First-principles data

hybrid DFT (HSE06) gives SrClI (space group P3m1) a theoretical minimum direct energy gap of 5.197 eV.
SOGGA gives In₃BP₃As (space group R3m) a density of states within about 0.2 eV of the Fermi energy of 0.060 states/eV per atom.